Simulation summary

Crystal  Space group  Case  Theory  Remark  Result
Cu3AsSe2S2  Cmm2  -  DFT (LDA)  -  DOS near EF (about ±0.4 eV) 0.430 states/eV per atom; energy of mixing ΔE_mix (reference states: Cu3AsS4 and Cu3AsSe4, both in space group P-43m) 5.901 meV/atom
beta-PtO2  -  under uniaxial strain of -4.5% in the [001] direction, other dimensions fixed  AM05  -  strain energy per atom 32.14 meV/atom; uniaxial normal stress (compression negative) -21.50 GPa
BaZnTe2O7  Ama2  pressure: 5 GPa  DD-r2SCANH  -  calculated electronic band gap 4.5 eV
IrWO4  I4_1md  -  optB86b-vdW  doubtful: it includes the strain energy of another functional's geometry  energy of mixing ΔE_mix (reference states: IrO2 and WO2, both in space group P42/mnm) 14.63 meV/atom
ordered CaZn0.25Cd0.75Si  Imm2  -  DFT (r2SCAN)  -  average distance d_avg from Cd to the 3 nearest atoms 2.572 Å
LuInTa2O8  Cm  -  DFT-PBEsol  -  lowest zone-centre optic mode frequency (negative when imaginary) 58.90 cm-1; mean high-frequency relative permittivity 4.223; isotropically averaged refractive index n(λ → ∞) 2.055
VTiGe4  C2/m  -  hybrid DFT (HSE06)  -  lowest zone-centre optic mode frequency (negative when imaginary) 112.2 cm-1
ordered NaGa0.5Al0.5O2  I-4  -  DFT-PBEsol  -  B0 76 GPa